Within DFT (r2SCAN), SrIr2Ge (space group R-3m) is found to have a density of 10.14 g/cm³, a cohesive energy of 5.30 eV/atom and a states at Fermi level of 0.72 per eV per atom.
Within vdW-DF3-opt2, RbPtSi (space group No. 129) is found to have a density of 5.38 g/cm³, an energy above competing phases of 90 meV/atom and a states at Fermi level of 0.68 per eV per atom.
Pd3AuH (space group No. 221) was studied in DFT (r2SCAN), where its density equals 13.28 g/cm³, its cohesive energy equals 3.70 eV/atom and its states at Fermi level equals 0.63 per eV per atom.
ZnHfF6 (space group No. 148) was studied in DFT (r2SCAN), where its density equals 5.12 g/cm³, its energy above competing phases equals 10 meV/atom and its cohesive energy equals 5.15 eV/atom.
Within DFT (r2SCAN), Ti6C (space group No. 166) is found to have a density of 4.54 g/cm³, an energy above competing phases of 38 meV/atom, a cohesive energy of 5.39 eV/atom and a states at Fermi level of 0.73 per eV per atom.
BaAgP (space group No. 194) was studied in r2SCAN+rVV10, where its density equals 5.95 g/cm³, its energy above competing phases equals -62 meV/atom and its cohesive energy equals 3.87 eV/atom.
Cu8Zn15Te6 (space group No. 115) was studied in DFT (LDA), where its density equals 7.17 g/cm³ and its states at Fermi level equals 0.19 per eV per atom.
Within rev-vdW-DF2, LiCa3F6 (space group No. 166) is found to have a density of 2.67 g/cm³, an energy above competing phases of 64 meV/atom and a states at Fermi level of 0.10 per eV per atom.